Simulation summary

Formula, Symmetry, System, Method, Calculated band gap [eV]
orthorhombic sodium monosulfide, "Pnma, orthorhombic", "(001) surface plane, 16.6 Å thick layer", HSE06@PBE, 2.9